Calculated properties

[PBEsol] potassium copper oxide (KCu3O2) (#166), lattice parameters set to AgCu3O2 values (remark: doubtful): mean distance from the K site to its 2 nearest neighbours = 2.309 Å